{"compound": "alpha-Ge3N4", "system": "+1% equibiaxial strain in (0001)", "method": "PET-OMat-S (machine-learned potential)", "volume [Å3/atom]": 13.0}
{"compound": "AgLiO", "space_group": "Cmme, No. 67", "method": "PBEsol", "volume [Å3/atom]": 14.4}
{"compound": "Ga4AlP2As3", "space_group": "R3m, No. 160", "system": "+1% equibiaxial strain in (0001)", "method": "LDA", "hole conductivity effective mass (directional harmonic mean) [m0]": 0.144, "strain-induced change in total energy [meV atom⁻¹]": 2.334, "average in-plane stress (tensile positive) [GPa]": 1.783}
{"compound": "SnPbSi6", "space_group": "R3m, No. 160", "method": "PBE", "formation energy [eV per atom]": 0.22}
{"compound": "ZrWMo4N6", "space_group": "P3m1, No. 156", "system": "pressurized to 2 GPa", "method": "rev-vdW-DF2", "D(E) averaged from about 0.4 eV below to about 0.4 eV above EF [states/eV per atom]": 0.412}
{"compound": "Mg4Se3Te", "space_group": "Cm, No. 8", "method": "PBEsol", "volume [Å3/atom]": 27.8}
{"compound": "NbCo2NiSi2", "space_group": "Pmn21", "system": "on the lattice of VCo2NiSi2", "method": "PBE", "mean NN distance [angstrom]": 2.307, "mean distance between the niobium site and the 12 closest atoms [angstrom]": 2.656}
{"compound": "Cd3SSeTe", "space_group": "Cm, No. 8", "method": "PET-OMAD-S (machine-learned potential)", "volume [Å3/atom]": 28.8}